DFT results

1. amorphous Ga-Zn-O with Ga:Zn = 1:5, Zn atom (bonded to 4 O and 1 H; to 4 O without the defect; 2.04 Å from the defect) at an O vacancy holding two H (charge 0; as two H on metals; the missing O was bonded to 1 Ga and 3 Zn; nearest metals Zn at 1.6 Å, Ga at 2.0 Å, Zn at 2.2 Å, Zn at 2.3 Å and Ga at 3.3 Å): DFT-r2SCAN (remark: such values missed their lab check; a learned potential made the glass) ⁶⁷Zn quadrupolar coupling constant C_Q 23.3 MHz, quadrupolar asymmetry 0.82